r2SCAN-D4//PBE0-D3(BJ) run on gas-phase reaction Y(SiH3)Cl2 → YCl2 + SiH3 (remark: not checked against measurements) finished: enthalpy of bond dissociation at 298 K = 222.4 kJ mol⁻¹
ωB97M(2)//PBE0-D3(BJ) run on gas-phase reaction CH3Cl → CH3 + Cl finished: enthalpy of bond dissociation at 298 K = 351.2 kJ mol⁻¹
r2SCAN-D4//PBE0-D3(BJ) run on gas-phase reaction MoO2(NEtMe)2 → MoO2(NEtMe) + NEtMe (remark: not checked against measurements) finished: enthalpy of bond dissociation at 298 K = 314.1 kJ mol⁻¹
PBE0-D3(BJ) run on the gas-phase reaction WF5(OtBu) → WF5 + OtBu (remark: not checked against measurements) finished: enthalpy of bond dissociation at 298 K = 385.4 kJ mol⁻¹, ΔS(298 K, 1 bar) for the reaction = 195 J/(mol K)
ωB97M(2)//PBE0-D3(BJ) run on the gas-phase reaction AlBr3 → AlBr2 + Br (remark: not checked against measurements) finished: enthalpy of bond dissociation at 298 K = 407.5 kJ mol⁻¹
ωB97M-V//PBE0-D3(BJ) run on gas-phase reaction WCl4(OH)2 → WCl4(OH) + OH (remark: not checked against measurements) finished: enthalpy of bond dissociation at 298 K = 271.4 kJ mol⁻¹, reaction free energy at 298 K and 1 bar = 220 kJ mol⁻¹, reaction free energy at 500 K and 1 bar = 185 kJ mol⁻¹, reaction free energy at 700 K and 1 bar = 151 kJ mol⁻¹
PBE0-D3(BJ) run on gas-phase reaction YCp2(OMe) → YCp2 + OMe (remark: not checked against measurements) finished: enthalpy of bond dissociation at 298 K = 455.9 kJ mol⁻¹, ΔS(298 K, 1 bar) for the reaction = 151 J/(mol K)
ωB97M-V//PBE0-D3(BJ) run on gas-phase reaction Si3H8 → SiH2(SiH3) + SiH3 finished: enthalpy of bond dissociation at 298 K = 316.8 kJ mol⁻¹, reaction free energy at 298 K and 1 bar = 267 kJ mol⁻¹, reaction free energy at 500 K and 1 bar = 232 kJ mol⁻¹, reaction free energy at 700 K and 1 bar = 198 kJ mol⁻¹
PBE0-D3(BJ) run on gas-phase reaction Zn(SiMe3)2 → Zn(SiMe3) + SiMe3 finished: enthalpy of bond dissociation at 298 K = 247.2 kJ mol⁻¹, ΔS(298 K, 1 bar) for the reaction = 176 J/(mol K)
CCSD(T)//PBE0-D3(BJ) run on gas-phase reaction SnCl3(NiPr2) → SnCl3 + NiPr2 (remark: not checked against measurements) finished: enthalpy of bond dissociation at 298 K = 256.9 kJ mol⁻¹
ωB97M-V//PBE0-D3(BJ) run on gas-phase reaction As(NHMe)3 → As(NHMe)2 + NHMe (remark: not checked against measurements) finished: enthalpy of bond dissociation at 298 K = 269.3 kJ mol⁻¹, reaction free energy at 298 K and 1 bar = 213 kJ mol⁻¹, reaction free energy at 500 K and 1 bar = 175 kJ mol⁻¹, reaction free energy at 700 K and 1 bar = 137 kJ mol⁻¹
CCSD(T)//PBE0-D3(BJ) run on gas-phase reaction SnF4(NH2Me) → SnF4 + MeNH2 (remark: not checked against measurements) finished: enthalpy of bond dissociation at 298 K = 131.0 kJ mol⁻¹